Calculated properties

VI3O9 [P63] by PBE+U => largest on-site spin moment 1.870 μB
B2 CoFe [Pm-3m], at 5 GPa by r²SCAN => calculated VBM–CBM gap 0.0 eV [observed: CoFe (phase not stated) at ambient pressure: band gap = 0 eV (metallic, no gap)]